Computed values

Crystal, Space group, System, Method, Remark, Result
(110) CaPtP surface, "Pmc21, #26", slab thickness = 3.8 Å, HSE06, doubtful: it includes the strain energy of another functional's geometry, surface energy γ 1.06 J/m²
MgBe2P2, "P-3m1, #164", -, BLYP, doubtful: it includes the strain energy of another functional's geometry, formation energy -0.57 eV/atom
Cd2Hg3S2Se3, Cm, -, PET-MAD-S 1.6 (machine-learned potential), -, G_Hill 13.78 GPa; Young's modulus E in the Hill approximation 37.86 GPa; highest Γ-point phonon frequency of the simulation cell 267.4 cm^-1; ΔE_mix vs. Cm Cd5S2Se3 and Cm Hg5S2Se3 2.416 meV per atom; Poisson's ratio ν_H in the Hill approximation 0.374; longitudinal wave velocity of the polycrystalline aggregate 3.195 km/s
Zr6FeGa2, "P-62m, #189", -, r2SCAN+rVV10, -, average DOS within approximately ±0.4 eV of the Fermi level 1.014 states/eV per atom
(110) AgSnSb surface, "F-43m, #216", slab thickness = 11.9 Å, WC, -, work function 4.35 eV
Sc4Cu5Ag, "Amm2, #38", -, MACE-MPA-0 (machine-learned potential), -, G_Hill 41.12 GPa; Young's modulus E in the Hill approximation 106.7 GPa; highest Γ-point phonon frequency of the simulation cell 208.9 cm^-1; ΔE_mix vs. I4/mmm Sc2Ag3 and I4/mmm Sc2Cu3 19.12 meV per atom; Poisson's ratio ν_H in the Hill approximation 0.297; longitudinal wave velocity of the polycrystalline aggregate 4.865 km/s
Cd2Ge2PSb3, "C2, #5", -, GGA-PBEsol, -, volume per atom 28.6 Å^3/atom
VCr7, I4/mmm, "(100) surface, 6.0 Å film", HSE06, -, average DOS within approximately ±0.2 eV of the Fermi level 0.642 states/eV per atom
K2LiSb, Cmcm, "Na substituting for Li, 1 in 8", LDA, doubtful: it includes the strain energy of another functional's geometry, energy of substitution 0.40 eV
La2CrGa6, "Fm-3m, #225", "Cr_i⁰, 36-atom host supercell", N12, not the ground state, average DOS within approximately ±0.4 eV of the Fermi level 0.550 states/eV per atom; spin polarization near the Fermi level 11.31 %; largest single-site spin moment (m_max) 1.559 μB
(001) MgB2C2 surface, "Pnnm, #58", slab thickness = 9.7 Å, r²SCAN, -, electron affinity 3.55 eV
Sn3S4Se2, -, "neutral Sn vacancy in a sheet, 36-atom cell", optB86b-vdW, doubtful, E_vac − E_VBM 6.04 eV
niobium monosulfide, "P3m1, #156", "Sn_Nb, 1 out of 18", PBEsol+DMFT, -, maximum long-time d-shell magnetic moment in the paramagnetic phase 0.154 μB; maximum equal-time d-shell moment 1.729 μB
LiSc2NbN4, "Fmm2, #42", "C_N (next to 1 Li, 1 Nb and 4 Sc), 1 out of 16", HSE06, -, calculated E_LUMO − E_HOMO 0.000 eV
(11-20) Ga4NP2As surface, "P3m1, #156", slab thickness = 5.6 Å, GGA-PBEsol, -, E_vac − E_VBM 5.37 eV
CrRu2Co, "P4/mmm, #123", "Ru_Cr⁰, pure-element reservoirs, 32-atom supercell", r2SCAN+rVV10, doubtful, E_form 0.48 eV